DFT results

Cd-doped GaAlAs$_2$ (P-4m2, 6.25% of Ga sites substituted, 6.8×10²⁰ cm⁻³), ordered alloy, periodic array of neutral dopants, at the undoped r2SCAN lattice, no spin-orbit coupling / r²SCAN (remark: not checked against measurements) / Fermi level position below the valence band maximum: 0.178 eV / conduction band edge energy measured from the Fermi level: 1.591 eV
diamond-structure Ge (Fd-3m) in which V replaces 0.781% of the atoms (N_V = 3.4×10²⁰ cm⁻³), periodic array of neutral dopants, at the undoped r2SCAN lattice, no spin-orbit coupling, conduction band edge taken at L / TASK on r²SCAN geometries (remark: not checked against measurements) / E$_{VBM}$ − E$_F$ (pristine host, rigid bands, equal hole concentration): 0.235 eV / D(E$_F$) for rigid bands of the pure host at matched hole density: 2.3e+21 per eV per cm³
4H-SiC (P63mc) with Be on 2.78% of the Si sites (1.3×10²¹ cm⁻³), periodic array of neutral dopants, site beside 4 C (hexagonal), at the undoped r2SCAN lattice, site symmetry 3m, no spin-orbit coupling / LAK on r²SCAN geometries (remark: not checked against measurements; another form is close in energy, and other methods may prefer it) / E$_{VBM}$ − E$_F$ (pristine host, rigid bands, equal hole concentration): 0.314 eV / D(E$_F$) for rigid bands of the pure host at matched hole density: 1.3e+22 per eV per cm³
AlSb (F-43m) with Cd replacing 3.12% of the Al atoms (5.4×10²⁰ cm⁻³), periodic array of neutral dopants, at the undoped r2SCAN+rVV10 lattice, no spin-orbit coupling / r²SCAN (remark: not checked against measurements) / Fermi level position below the valence band maximum: 0.158 eV / conduction band edge energy measured from the Fermi level: 1.568 eV
SiGe (F-43m) with Be replacing 3.12% of the Ge atoms (7.3×10²⁰ cm⁻³), ordered alloy, periodic array of neutral dopants, at the undoped r2SCAN lattice, no spin-orbit coupling / LAK on r²SCAN geometries (remark: not checked against measurements) / Fermi level position below the valence band maximum: 0.414 eV / conduction band edge energy measured from the Fermi level: 1.434 eV
Mg-doped GaAlAs$_2$ (P-4m2, 6.25% of Ga sites substituted, 6.8×10²⁰ cm⁻³), ordered alloy, periodic array of neutral dopants, at the undoped r2SCAN lattice, no spin-orbit coupling / TASK on r²SCAN geometries (remark: not checked against measurements) / E$_{VBM}$ − E$_F$ (pristine host, rigid bands, equal hole concentration): 0.192 eV / D(E$_F$) for rigid bands of the pure host at matched hole density: 5.7e+21 per eV per cm³
BP:Be (F-43m, [Be] = 2.7×10²¹ cm⁻³, 6.25% of the B sublattice), periodic array of neutral dopants, at the undoped r2SCAN lattice, no spin-orbit coupling / LAK on r²SCAN geometries (remark: not checked against measurements) / E$_{VBM}$ − E$_F$ (pristine host, rigid bands, equal hole concentration): 0.556 eV / D(E$_F$) for rigid bands of the pure host at matched hole density: 7.8e+21 per eV per cm³
ZnTe (F-43m) with Cu on 6.25% of the Zn sites (1.1×10²¹ cm⁻³), periodic array of neutral dopants, at the undoped r2SCAN+rVV10 lattice, no spin-orbit coupling / LAK on r²SCAN geometries (remark: not checked against measurements) / E$_{VBM}$ − E$_F$ (pristine host, rigid bands, equal hole concentration): 0.252 eV / D(E$_F$) for rigid bands of the pure host at matched hole density: 7e+21 per eV per cm³
BP (F-43m) with Si replacing 1.56% of the P atoms (6.7×10²⁰ cm⁻³), periodic array of neutral dopants, at the undoped r2SCAN lattice, no spin-orbit coupling / HSE06 on r²SCAN geometries (remark: not checked against measurements) / Fermi level position below the valence band maximum: 0.222 eV / conduction band edge energy measured from the Fermi level: 2.082 eV
ZnTe:Li (F-43m, [Li] = 1.1×10²¹ cm⁻³, 6.25% of the Zn sublattice), periodic array of neutral dopants, at the undoped r2SCAN+rVV10 lattice, no spin-orbit coupling / LAK on r²SCAN geometries (remark: not checked against measurements) / Fermi level position below the valence band maximum: 0.236 eV / conduction band edge energy measured from the Fermi level: 2.446 eV
2H-MoTe2 (P63/mmc) with V on 3.12% of the Mo sites (4.1×10²⁰ cm⁻³), bulk layered crystal, periodic array of neutral dopants, at the undoped r2SCAN+rVV10 lattice, no spin-orbit coupling / TASK on r²SCAN+rVV10 geometries (remark: not checked against measurements) / E$_{VBM}$ − E$_F$ (pristine host, rigid bands, equal hole concentration): 0.113 eV / D(E$_F$) for rigid bands of the pure host at matched hole density: 6.8e+21 per eV per cm³
GaSb:C (F-43m, [C] = 1.1×10²¹ cm⁻³, 6.25% of the Sb sublattice), periodic array of neutral dopants, at the undoped r2SCAN+rVV10 lattice, no spin-orbit coupling / r²SCAN (remark: not checked against measurements) / E$_V$ − E$_F$ (undoped host with the same number of holes in jellium): 0.385 eV
InAs (F-43m) with Sn on 3.12% of the As sites (5.6×10²⁰ cm⁻³), periodic array of neutral dopants, at the undoped r2SCAN+rVV10 lattice, no spin-orbit coupling / r²SCAN (remark: not checked against measurements) / E$_{VBM}$ − E$_F$ (pristine host, rigid bands, equal hole concentration): 0.182 eV / D(E$_F$) for rigid bands of the pure host at matched hole density: 4.7e+21 per eV per cm³
CdTe (F-43m) with As replacing 3.12% of the Te atoms (4.5×10²⁰ cm⁻³), periodic array of neutral dopants, at the undoped r2SCAN+rVV10 lattice, no spin-orbit coupling / HSE06 on r²SCAN geometries (remark: not checked against measurements) / E$_{VBM}$ − E$_F$ (pristine host, rigid bands, equal hole concentration): 0.131 eV / D(E$_F$) for rigid bands of the pure host at matched hole density: 5.2e+21 per eV per cm³
CdTe (F-43m) with Cu on 6.25% of the Cd sites (9.0×10²⁰ cm⁻³), periodic array of neutral dopants, at the undoped r2SCAN+rVV10 lattice, no spin-orbit coupling / r²SCAN (remark: not checked against measurements) / Fermi level position below the valence band maximum: 0.153 eV / conduction band edge energy measured from the Fermi level: 1.223 eV
2H-WSe2 (P63/mmc) with P on 2.08% of the Se sites (6.7×10²⁰ cm⁻³), bulk layered crystal, periodic array of neutral dopants, at the undoped r2SCAN+rVV10 lattice, no spin-orbit coupling / HSE06 on r²SCAN+rVV10 geometries (remark: not checked against measurements) / E$_{VBM}$ − E$_F$ (pristine host, rigid bands, equal hole concentration): 0.295 eV / D(E$_F$) for rigid bands of the pure host at matched hole density: 5.2e+21 per eV per cm³
BP:Be (F-43m, [Be] = 1.3×10²¹ cm⁻³, 3.12% of the B sublattice), periodic array of neutral dopants, at the undoped r2SCAN lattice, no spin-orbit coupling / TASK on r²SCAN geometries (remark: not checked against measurements) / E$_{VBM}$ − E$_F$ (pristine host, rigid bands, equal hole concentration): 0.405 eV / D(E$_F$) for rigid bands of the pure host at matched hole density: 5.2e+21 per eV per cm³
InSb (F-43m) with Sn replacing 3.12% of the Sb atoms (4.5×10²⁰ cm⁻³), periodic array of neutral dopants, at the undoped r2SCAN+rVV10 lattice, no spin-orbit coupling / TASK on r²SCAN geometries (remark: not checked against measurements) / E$_V$ − E$_F$ (undoped host with the same number of holes in jellium): 0.210 eV
cubic BN (F-43m) containing 5.3×10²¹ cm⁻³ substitutional C on N sites (6.25% site fraction), periodic array of neutral dopants, at the undoped r2SCAN lattice, no spin-orbit coupling / TASK on r²SCAN geometries (remark: not checked against measurements) / E$_V$ − E$_F$ (undoped host with the same number of holes in jellium): 0.516 eV
GaSb:Cd (F-43m, [Cd] = 1.1×10²¹ cm⁻³, 6.25% of the Ga sublattice), periodic array of neutral dopants, at the undoped r2SCAN+rVV10 lattice, no spin-orbit coupling / HSE06 on r²SCAN geometries (remark: not checked against measurements) / E$_{VBM}$ − E$_F$ (pristine host, rigid bands, equal hole concentration): 0.386 eV / D(E$_F$) for rigid bands of the pure host at matched hole density: 4.7e+21 per eV per cm³
Zn-doped InAlP$_2$ (P-4m2, 1.4×10²¹ cm⁻³, 12.5% of Al sites substituted), ordered alloy, periodic array of neutral dopants, at the undoped r2SCAN lattice, no spin-orbit coupling / HSE06 on r²SCAN geometries (remark: not checked against measurements) / Fermi level position below the valence band maximum: 0.271 eV / conduction band edge energy measured from the Fermi level: 2.505 eV
GaP (F-43m) with Be on 3.12% of the Ga sites (7.7×10²⁰ cm⁻³), periodic array of neutral dopants, at the undoped r2SCAN lattice, no spin-orbit coupling / HSE06 on r²SCAN geometries (remark: not checked against measurements) / Fermi level position below the valence band maximum: 0.220 eV / conduction band edge energy measured from the Fermi level: 2.459 eV
ZnSe (F-43m) with Na replacing 3.12% of the Zn atoms (6.9×10²⁰ cm⁻³), periodic array of neutral dopants, at the undoped r2SCAN lattice, no spin-orbit coupling / TASK on r²SCAN geometries (remark: not checked against measurements) / E$_V$ − E$_F$ (undoped host with the same number of holes in jellium): 0.145 eV
Mg-doped GaAlAs$_2$ (P-4m2, 3.12% of Al sites substituted, 3.4×10²⁰ cm⁻³), ordered alloy, periodic array of neutral dopants, at the undoped r2SCAN lattice, no spin-orbit coupling / r²SCAN (remark: not checked against measurements) / Fermi level position below the valence band maximum: 0.115 eV / conduction band edge energy measured from the Fermi level: 1.533 eV
BP (F-43m) with C replacing 1.56% of the P atoms (6.7×10²⁰ cm⁻³), periodic array of neutral dopants, at the undoped r2SCAN lattice, no spin-orbit coupling / HSE06 on r²SCAN geometries (remark: not checked against measurements) / E$_V$ − E$_F$ (undoped host with the same number of holes in jellium): 0.234 eV
ZnSe (F-43m) with Na replacing 1.56% of the Zn atoms (3.4×10²⁰ cm⁻³), periodic array of neutral dopants, at the undoped r2SCAN lattice, no spin-orbit coupling / LAK on r²SCAN geometries (remark: not checked against measurements) / Fermi level position below the valence band maximum: 0.079 eV / conduction band edge energy measured from the Fermi level: 2.395 eV
Ga-doped Si$_3$Ge (P-4m2, 0.521% of Si sites substituted, 1.9×10²⁰ cm⁻³), ordered alloy, periodic array of neutral dopants, site beside 2 Si and 2 Ge, at the undoped r2SCAN lattice, site symmetry mm2, no spin-orbit coupling / r²SCAN (remark: not checked against measurements; another form is close in energy, and other methods may prefer it) / E$_{VBM}$ − E$_F$ (pristine host, rigid bands, equal hole concentration): 0.124 eV / D(E$_F$) for rigid bands of the pure host at matched hole density: 2.6e+21 per eV per cm³
BP:C (F-43m, [C] = 1.3×10²¹ cm⁻³, 3.12% of the P sublattice), periodic array of neutral dopants, at the undoped r2SCAN lattice, no spin-orbit coupling / LAK on r²SCAN geometries (remark: not checked against measurements) / E$_V$ − E$_F$ (undoped host with the same number of holes in jellium): 0.359 eV
ZnTe (F-43m) with Na on 1.56% of the Zn sites (2.8×10²⁰ cm⁻³), periodic array of neutral dopants, at the undoped r2SCAN+rVV10 lattice, no spin-orbit coupling / r²SCAN (remark: not checked against measurements) / E$_V$ − E$_F$ (undoped host with the same number of holes in jellium): 0.102 eV
AlAs (F-43m) with Si on 3.12% of the As sites (6.8×10²⁰ cm⁻³), periodic array of neutral dopants, at the undoped r2SCAN lattice, no spin-orbit coupling / TASK on r²SCAN geometries (remark: not checked against measurements) / Fermi level position below the valence band maximum: 0.114 eV / conduction band edge energy measured from the Fermi level: 2.414 eV
GaP (F-43m) with Zn replacing 1.56% of the Ga atoms (3.9×10²⁰ cm⁻³), periodic array of neutral dopants, at the undoped r2SCAN lattice, no spin-orbit coupling / TASK on r²SCAN geometries (remark: not checked against measurements) / E$_{VBM}$ − E$_F$ (pristine host, rigid bands, equal hole concentration): 0.145 eV / D(E$_F$) for rigid bands of the pure host at matched hole density: 4e+21 per eV per cm³
GaSb:Be (F-43m, [Be] = 1.1×10²¹ cm⁻³, 6.25% of the Ga sublattice), periodic array of neutral dopants, at the undoped r2SCAN+rVV10 lattice, no spin-orbit coupling / r²SCAN (remark: not checked against measurements) / Fermi level position below the valence band maximum: 0.380 eV / conduction band edge energy measured from the Fermi level: 0.970 eV